First-principles data

[r²SCAN] AcAuTe (space group Pnma): energy of formation = -1.36 eV/atom
[r²SCAN] CaFeVO5 (space group P212121): energy of formation = -2.54 eV/atom
[r²SCAN+U] KAgNi₂F₆ (space group P4/mmm): energy of formation = -2.26 eV/atom
[r²SCAN] K₂PH₂ (space group Cm): energy of formation = -0.37 eV/atom
[r²SCAN] LiFe₄As₄ (space group P4mm): energy of formation = -0.11 eV/atom
[r²SCAN] Rb3BiF6 (space group I4/m): energy of formation = -2.81 eV/atom
[PBE] YbNiH (space group Cmcm): energy of formation = -0.26 eV/atom
[PBEsol] orthorhombic caesium dihydrogen arsenate: energy of formation = -1.45 eV/atom
[r²SCAN+U] Li₃Co₄O₇ (space group Cm): energy of formation = -1.58 eV/atom
[r²SCAN] BeB₂O₄ (space group Cc), without spin polarization: energy of formation = -2.67 eV/atom
[r²SCAN+rVV10] K2Si5S11 (space group P1): energy of formation = -0.90 eV/atom
[r²SCAN] Co₄PtP (space group P3m1): energy of formation = -0.06 eV/atom
[r²SCAN] CuNiGa4S8 (space group C2): energy of formation = -0.67 eV/atom
[r²SCAN] BaTe₂O₇ (space group Imma): energy of formation = -1.48 eV/atom
[r²SCAN] Lu₃Mg₂ZnGa₃ (space group Amm2): energy of formation = -0.54 eV/atom
[r²SCAN] Ba₃SnO (space group I4/mcm): energy of formation = -1.62 eV/atom
[r²SCAN] LaMgCo4 (space group F-43m): energy of formation = 0.10 eV/atom
[PBE] CrSeF (space group Cm): energy of formation = -1.26 eV/atom
[r²SCAN] TlU₂O₆ (space group Fm3̄m): energy of formation = -2.96 eV/atom
[r²SCAN+rVV10] chalcopyrite zinc germanium dinitride: energy of formation = -0.39 eV/atom
[r²SCAN] GdLuCo₂O₆ (space group Pmc2₁): energy of formation = -2.56 eV/atom
[r²SCAN+rVV10] InSbF6 (space group R-3): energy of formation = -2.43 eV/atom
[r²SCAN] CaScAs₂ (space group R3̄m), without spin polarization: energy of formation = -1.31 eV/atom
[r²SCAN+rVV10] La₂PdSe₄ (space group P4/mmm): energy of formation = -1.73 eV/atom